DFT results

- orthorhombic MnFe₂Co₂ (space group Fmmm), (001)-plane biaxial strain: -3%: PBEsol net moment 1.72 μB per atom